r²SCAN+rVV10 gives KSnSb [P63mc] an rms atomic displacement of potassium per Cartesian direction at 298 K of 0.169 Å, an rms atomic displacement of tin per Cartesian direction at 298 K of 0.140 Å and an rms atomic displacement of antimony per Cartesian direction at 298 K of 0.139 Å.